Simulation summary

1. wurtzite-structure GaN with 8.33% of its cation sites occupied by Sb, stress-free, Ga44Sb4N48 SQS supercell, one configuration: GGA-PBEsol (remark: not checked against measurements; the gap is narrow, which makes responses unsure) longitudinal acoustic velocity along c (open circuit) 7.30 km s⁻¹
2. O-site F in amorphous In-Zn mixed oxide ([In]:[Zn] = 5:1), on the site of a host O formerly bound to In (2.08 Å), In (2.17 Å), In (2.28 Å) and In (2.29 Å): r²SCAN (remark: a learned potential made the glass; not checked against measurements; one site in one model) reaction energy Er for occupying the vacant O site from ½F2 (charge state going from +2 to +1, electron chemical potential at the CBM, negative if downhill) -2.87 eV
3. reaction MoO2Cl2(g) + 5/3 Si3H8(g) → MoSi2(s) + SiCl2(g) + 2 SiO(g) + 20/3 H2(g): ωB97M-V with measured sublimation enthalpies and rev-vdW-DF2's formation energy of the solid (remark: this method missed its lab check) ΔH(298 K) of reaction -1.05 eV
4. rutile tin(IV) oxide, Si atom occupying a Sn lattice site, charge +1, spin 1/2, about C2v symmetry, nucleus: O with 1 Si at 2.13 Å and 2 Sn at 2.24 Å, with the most spin: HSE isotropic part of the ¹⁷O hyperfine tensor -53.2 MHz, ¹⁷O axial hyperfine parameter b with A∥ = a + 2b -130 MHz, ¹⁷O quadrupole coupling constant -12.5 MHz, quadrupolar asymmetry parameter ηQ 0.17, net unpaired spin inside the atomic Voronoi polyhedron 0.886 electrons, s-projected spin magnetization within the atom's PAW sphere 0.013 electrons
5. SiO2/Al0.25Ga0.75N system (polar Al0.25Ga0.75N orientations), N atom (bonded to 4 Ga at 1.94 to 1.95 Å; 5.8 Å into the Al0.25Ga0.75N from the interface at the N face (000-1) of Al0.25Ga0.75N) in a stack: PBEsol ΔSCF on HSE06 geometries (remark: atoms' shifts narrowly missed their lab check; one small model of the interface) core-level shift (CLS) of N 1s from its mean binding energy at interior sites of the Al0.25Ga0.75N 0.11 eV, initial-state (IS) term of the N 1s core-level shift (CLS) with the mean line inside the Al0.25Ga0.75N set to zero 0.19 eV, final-state contribution to the N 1s core-level shift relative to the mean line inside the Al0.25Ga0.75N -0.08 eV
6. polar Pca2₁ HfO2 containing Ba on 3.12% of cation sites together with compensating O-site vacancies on 1.56% of O sites, (111) film under +3% biaxial strain, one quasirandom Hf31BaO63 supercell, lowest of the unconstrained polarization-reversal paths found, 32 f.u. reversed: r²SCAN (remark: not checked against measurements; the path passes a structure below both polar states) activation barrier for ferroelectric switching 16.6 meV per formula unit
7. α-cristobalite SiO2(101) with 4.9 Q³ silanols/nm², intact adsorbed MgCp2, adsorption density 0.61 nm⁻²: r2SCAN on r2SCAN+rVV10 geometries (remark: partly dissociated, with a bond stretched by over 18%) ΔE_vac relative to the adsorbate-free surface -0.03 eV
8. H2 adsorbate on Rh(111) precovered with acetylacetonate (acac) at an areal density of 1.3 nm⁻², 1.57 nm² cell, acac: acetylacetonate: rev-vdW-DF2 (remark: this method missed its lab check on clean surfaces; it may split as it lands; the clean surface's cell may differ in width) change in E_ads with respect to the pristine surface (positive = less strongly bound) 0.01 eV
9. MoS2 (monolayer) after 1:2 replacement of sulfur by oxygen (2.9 S nm⁻² replaced), 1.40 nm² supercell: r2SCAN+rVV10 (remark: a rebuilt layer, which a real surface needn't reach; from a provisional projection; this coverage is unstable against its neighbours, or a lower structure was missed) O-Mo ICOHP (avg.), added O attached to 3 Mo -3.74 eV, avg. O-Mo bond order from ICOBI, added O on 3 Mo 0.56
10. bcc Mo(211) with 8.2 F atoms per nm², deposited at random and annealed, mean of 2 samples, 146 Å² surface cell: r²SCAN average Mo-F bonding distance, added atoms to substrate atoms 2.08 Å
11. GaMe3 adsorbed on bare β-Ga2O3(010), coverage 0.73 per nm², intact: r2SCAN+rVV10 (remark: not checked against measurements; the surface is metastable, as it has a lower form; at best metastable, as a reacted form is lower in r2SCAN+rVV10) adsorption energy, negative when adsorption is favourable -1.53 eV
12. aqueous conversion of [Sn(C2H4O2)(OH)(H2O)2]⁺ (distorted seesaw, singlet, ligand bound by 1 carboxyl O, protonated at carboxyl O) to [Sn(C2H3O2)(H2O)3]⁺ (square pyramidal, singlet, ligand bound by 2 carboxyl O), balanced by liquid water; ligand, in any protonation state: acetate: LC-ωPBE-D3(BJ)/SMD//B3LYP-D4 with no outer waters (remark: not checked against measurements) standard free energy change ΔG° at 25 °C -9.5 kJ/mol
13. In2Pt8As (P4/mmm), cell and coordinates from the r²SCAN meta-GGA: HSE resistivity–mean free path product for transport along a, constant-λ approximation 19.8 ×10⁻¹⁶ Ω m², (ρ₀λ)_c, constant mean free path 30.6 ×10⁻¹⁶ Ω m², ρλ (constant λ, from direction-averaged σ) 22.5 ×10⁻¹⁶ Ω m²
14. an isolated pair of neutral O and F atoms, lowest electronic state found, head-on collision, by centre-of-mass energy: scalar-relativistic Hartree-Fock (remark: not checked against measurements; the basis may hold a barely bound electron too tightly) closest-approach distance at 30 eV 0.776 Å
15. gaseous VCl3Br: PBE0-D3(BJ) total dipole moment 0.25 D, E(HOMO) -7.98 eV, calculated ΔE_HOMO-LUMO 3.20 eV, ZPE 13.8 kJ/mol, standard entropy S° at 298 K 385 J/(mol K), harmonic frequency of the strongest IR band 487 cm-1
16. HfO2 in the polar orthorhombic Pca2_1 structure with Gd replacing 12.5% and Ti replacing 6.25% of the cations, charge-balanced by vacancies on 3.12% of the O sites, stress-free, Hf26Gd4Ti2O62 SQS supercell, one configuration: r2SCAN+rVV10 (remark: the polar phase is strongly distorted) effective coordination number of Gd 6.9, mean bond length around Gd 2.316 Å, effective coordination number of Hf 6.6, mean bond length around Hf 2.128 Å, effective coordination number of Ti 5.4, mean bond length around Ti 1.957 Å
17. Zn(C2H7NO)(OH)(H2O)⁺ (aq), distorted tetrahedral, singlet, ligand bound by 1 alcohol OH and 1 amine N, protonated at coordinated alcohol O; ligand, in any protonation state: ethanolamine: B3LYP-D4/C-PCM with no outer waters Zn–N_amine bond distance 2.040 Å, bond length from Zn to the ligand's alcohol OH 2.126 Å, Zn–O(hydroxide) bond distance 1.876 Å, r(Zn–O_water) 2.069 Å
18. clean CuO(111), reaction Cu* + Hacac(g) → Cu(acac)* + H* (on O) at a top Cu atom (originally bonded to 3 O), 1.39 nm² supercell: r2SCAN+rVV10 (remark: not checked against measurements; r2SCAN+rVV10 distorts this crystal's cell) ΔE_rxn for the ligand-uptake step -2.32 eV
19. gas-phase reaction P(CH3)3 → P(CH3)2 + CH3: RPBE//PBE0-D3(BJ) ΔH_rxn at 298 K 268.9 kJ/mol
20. breakdown of CH3N(CH2)CHO already adsorbed on copper (111) into CH3NCHO* and CH2*: harmonic transition-state theory on r2SCAN+rVV10//rev-vdW-DF2 (remark: the same calculation in rev-vdW-DF2 missed its lab check on barriers) log₁₀ of the forward rate constant kf (s⁻¹) at 200 °C 2.3, log₁₀ of the forward rate constant kf (s⁻¹) at 300 °C 4.2, log₁₀ of the forward rate constant kf (s⁻¹) at 400 °C 5.5, common logarithm of the rate constant of the back reaction in s⁻¹ per site, at 300 °C and unit coverages 3.8
21. Cr-doped monoclinic HfO2 (P21/c) with Cr on 12.5% of cation sites and charge-compensating vacancies on 3.12% of O sites, stress-free, Hf28Cr4O62 SQS supercell, one configuration: r2SCAN+rVV10 (remark: not checked against measurements) pseudocubic short-axis length 5.093 Å, middle pseudocubic lattice parameter 5.123 Å, longest pseudocubic lattice parameter 5.262 Å
22. the first intermediate in the aqueous cleavage of the Si-O bond of SiF2-O in the ring SiF2O(SiH2O)4 (a cluster model of SiO2) by water (helped by H3PO4), 3 further explicit waters, etchant at 1 mol/L, associative path; at this point: adduct: ωB97M-V/SMD//B3LYP-D4 Si–O(leaving group) Wiberg bond index 0.62, IAO charge on the central Si atom 1.94 e, net atomic charge of the leaving O from IAO population analysis -0.99 e
23. La/F co-substituted polar orthorhombic HfO2, La at 6.25% of the cation sublattice and F at 3.12% of the anion sublattice, zero stress, single Hf30La2O62F2 SQS, single domain, axis 1 ∥ long axis, axis 3 ∥ P (fluorite reference): DFT-LDA (remark: not checked against measurements) piezoelectric modulus e33 -1.48 C/m2, piezoelectric modulus e31 -1.32 C/m2, piezoelectric modulus e32 -1.20 C/m2, piezoelectric modulus e15 -0.16 C/m2, piezoelectric modulus e24 0.76 C/m2
24. In in place of one Si atom 0.6 Å below the Co/Si-terminated CoSi(100) surface, In relaxes off the site: r2SCAN+rVV10 on rescaled rev-vdW-DF2 geometries (remark: the same calculation in rev-vdW-DF2 missed its lab check on pure metals; the slab may have a lower magnetic state) E_seg (vs. equivalent site 4.4 Å deep, negative when this site is preferred) -1.58 eV
25. a-TiO2 slab with 4.1 surface OH per nm², reaction O-H* + Ru(EtCp)2 → O-Ru(EtCp)* + EtCpH (Ru(EtCp)2 = bis(ethylcyclopentadienyl)ruthenium) at a full inhibitor layer of ethanol (bound by EtOH + OH* → C2H5O* + H2O; 4.1 per nm²), less one molecule per cell,, 1.46 nm² supercell, gas pressure 10 Pa: transition-state theory on optB88-vdW//r2SCAN+rVV10 (remark: not checked against measurements; an unconfirmed saddle; one patch of a glass that a learned potential made; the separated products may be too high; with estimated vibrations) log10(net TOF / s⁻¹) at 150 °C, without competing reactions -18.3, log10(net TOF / s⁻¹) at 250 °C, without competing reactions -14.5, log10(net TOF / s⁻¹) at 350 °C, without competing reactions -11.7
26. polar orthorhombic (Pca21) Hf0.5Zr0.5O2 with Ga on 12.5% of the cation sites and compensating vacancies on 3.12% of the O sites, stress-free, one quasi-random Hf14Zr14Ga4O62 cell, uniform polarization reversal with oxygen crossing the cation planes, through Pbcm: DFT-LDA (remark: the same calculation in r2SCAN+rVV10 missed its lab check; includes an atom's hop to another site; real films switch at far lower fields) forward-switching intrinsic Ec, from the steepest gradient of the energy–polarization path 16.6 MV/cm, ideal coercive field from the steepest point of the switching energy profile, backward 13.9 MV/cm
27. free-standing (011) slab of monoclinic (P21/c) HfO2 with 8 cation layers, 2 O replaced by 2 F apiece on each surface per 37 Å² cell: r2SCAN+rVV10 (remark: not checked against measurements) surface energy σ (mean of both faces, relative to the crystal and free HF and H2O at 0 K) -0.3 J/m², excess energy over the bulk monoclinic (P21/c) polymorph and free HF and H2O molecules at 0 K -90.5 meV per cation, ΔE_rxn per O exchanged for 2 F (clean-slab reference, HF consumed, H2O formed, negative if favored) -2.670 eV, size of the vacuum-level shift from one face to the other 0.00 eV, ionization potential change ΔI compared with the bare slab (bulk valence band top to vacuum level, both faces averaged) 3.40 eV
28. an isolated pair of neutral Sr and In atoms, lowest electronic state found, relative to the separate atoms: scalar-relativistic r2SCAN (remark: not checked against measurements) energy relative to the separated atoms at R = 0.7 Å 940.9 eV, energy relative to the separated atoms at R = 0.8 Å 568.7 eV, energy relative to the separated atoms at R = 0.9 Å 349.1 eV, energy relative to the separated atoms at R = 1 Å 222.2 eV, energy relative to the separated atoms at R = 1.1 Å 146.6 eV, energy relative to the separated atoms at R = 1.2 Å 99.28 eV
29. reactant adduct in the vapor-phase ligand-exchange step Ga(CH3)3 + Al(CH3)2Cl → Ga(CH3)2Cl + Al(CH3)3, total electron spin 0: ωB97X-D3(BJ) Al–C distance (bond formed in the reaction) 2.09 Å, Mayer bond order for the aluminum–carbon bond established in the course of the reaction 0.65
30. regular Si-O bond near the boundary between an amorphous SiO2 layer and its amorphous InGaZnO4 underlayer (model 2), 2.1 Å into the amorphous SiO2 from interface 1, total charge 0, reaction: Si-O + H2 → Si-H + H-O: r2SCAN+rVV10 + transition-state theory with a kT/h prefactor (remark: one path at one site in one model; may include a change elsewhere in the stack; not checked against measurements) zero-point-corrected log10 of the reverse reaction rate in s⁻¹ at 125 °C 1.7, zero-point-corrected log10 of the reverse reaction rate in s⁻¹ at 400 °C 6.5
31. H-graphene system (single atom, defect-free sheet, no substrate): transition-state theory on RPBE-D3(0) on r2SCAN+rVV10 geometries (remark: not checked against measurements; the atom probably desorbs more easily than it passes; rough, by a factor of ten or more; no tunnelling) log10 of the rate constant in s⁻¹ for crossing the barrier through the sheet from the landing site at 25 °C -56.4, log10 of the rate constant in s⁻¹ for crossing the barrier through the sheet from the landing site at 400 °C -17.5
32. amorphous In-Ga-Zn oxide (In:Ga:Zn = 10:1:1), H atom (of a hydroxyl; nearest O at 0.984 and 1.88 Å; its O has In at 2.24 Å (which has 6 O), In at 2.32 Å (3 O), In at 2.38 Å (6 O)) at interstitial H (charge -1; as a hydroxyl; nearest metals In at 2.4 Å, In at 2.5 Å, In at 2.6 Å, In at 2.9 Å and In at 3.1 Å): HSE06 on r2SCAN geometries (remark: such values missed their lab check, which had only other elements; a learned potential made the glass; it may ionize in a larger cell; metals trap two of the electrons, and in HSE06 such forms are almost never as stable as charge +1) ²H NMR quadrupolar coupling parameter C_Q 0.246 MHz, ηQ 0.03